Computed values

## RbScSnBr6 (P312, #149)
MACE-MPA-0 (machine-learned potential) results
elastic constant C44: 4.30 GPa
Voigt-Reuss-Hill Poisson ratio ν_VRH: 0.321
longitudinal wave velocity of the polycrystalline aggregate: 2.127 km s⁻¹
transverse wave speed c_T in a polycrystalline solid: 1.091 km s⁻¹
elastic Debye temperature θ_D: 105.0 K

## MoNi5 (Cmmm, #65)
HSE06 hybrid DFT results
average DOS within approximately ±0.2 eV of the Fermi level: 0.445 states/eV per atom